Simulation summary

* the reactant complex of the gas-phase protolysis Pt(CH3)2(cod) + HBr → Pt(CH3)(cod)Br + CH4, singlet; cod: 1,5-cyclooctadiene: PBE0-D3(BJ)//ωB97X-D3(BJ) (remark: not checked against measurements) enthalpy at 298 K with respect to the infinitely separated reactants -36.4 kJ/mol
* reactant complex of the gas-phase ligand exchange Hf(N(CH3)2)4 + Zn(C2H5)2 → Hf(N(CH3)2)3(C2H5) + Zn(N(CH3)2)(C2H5), singlet spin state: ωB97M-V//ωB97X-D3(BJ) (remark: not checked against measurements) enthalpy at 298 K with respect to the infinitely separated reactants -45.0 kJ/mol
* product complex of the gas-phase abstraction NbH3Cp2 + O → NbH2Cp2 + OH, multiplicity = 3: PBE0-D3(BJ)//ωB97X-D3(BJ) (remark: not checked against measurements) enthalpy at 298 K with respect to the infinitely separated reactants -203.3 kJ/mol
* reactant complex of the gas-phase ligand exchange Ni(CH2CHCH2)Cp + Ga(CH3)3 → Ni(CH3)Cp + Ga(CH2CHCH2)(CH3)2, singlet spin state: PW6B95-D3(BJ)//ωB97X-D3(BJ) (remark: not checked against measurements) enthalpy at 298 K with respect to the infinitely separated reactants -28.6 kJ/mol
* the product complex of the gas-phase ligand exchange HfHCl3 + SiH4 → HfH2Cl2 + SiH3Cl, singlet: r²SCAN-D4//ωB97X-D3(BJ) (remark: not checked against measurements) enthalpy at 298 K with respect to the infinitely separated reactants 97.9 kJ/mol
* pre-reactive complex of the abstraction SiH3N(CH3)2 + Br → SiH3N(CH2)(CH3) + HBr in the gas phase, doublet state: PBE0-D3(BJ)//ωB97X-D3(BJ) (remark: not checked against measurements) enthalpy at 298 K with respect to the infinitely separated reactants -66.6 kJ/mol
* pre-reaction complex of the gas-phase ligand exchange ZrF4 + SiH(CH3)3 → ZrHF3 + SiF(CH3)3, singlet spin state: PBE0-D3(BJ)//ωB97X-D3(BJ) (remark: not checked against measurements) enthalpy at 298 K with respect to the infinitely separated reactants -29.3 kJ/mol
* the reactant complex of the gas-phase protolysis Ru(Me-amd)2(CO)2 + HCOOH → Ru(Me-amd)(HCOO)(CO)2 + HMe-amd, singlet; HMe-amd: N,N'-dimethylacetamidine, Me-amd: N,N'-dimethylacetamidinate: ωB97M-V//ωB97X-D3(BJ) (remark: not checked against measurements) enthalpy at 298 K with respect to the infinitely separated reactants -47.8 kJ/mol
* the product complex of the gas-phase ligand exchange WO2Cl2 + Al(C2H5)3 → WO2(C2H5)Cl + Al(C2H5)2Cl, singlet: r²SCAN-D4//ωB97X-D3(BJ) (remark: not checked against measurements) enthalpy at 298 K with respect to the infinitely separated reactants -187.1 kJ/mol
* encounter complex of Ru(CH2CHCHCH2)(CO)2 and H2O en route to the oxidative-addition product RuH(CH2CHCHCH2)(OH)(CO)2 in the gas phase, singlet spin state: PBE0-D3(BJ)//ωB97X-D3(BJ) (remark: not checked against measurements) enthalpy at 298 K with respect to the infinitely separated reactants -51.1 kJ/mol
* product complex of the gas-phase protolysis Sn(N(CH3)2)4 + N2H4 → Sn(N(CH3)2)3(NH2NH) + HN(CH3)2, singlet spin state: PBE0-D3(BJ)//ωB97X-D3(BJ) (remark: not checked against measurements) enthalpy at 298 K with respect to the infinitely separated reactants -40.6 kJ/mol
* intermediate in the gas-phase oxidative addition of GeH4 to RhCl(CO)2 to give RhH(GeH3)Cl(CO)2, singlet state, after bond formation but before bond cleavage: r²SCAN-D4//ωB97X-D3(BJ) (remark: not checked against measurements) enthalpy at 298 K with respect to the infinitely separated reactants -70.1 kJ/mol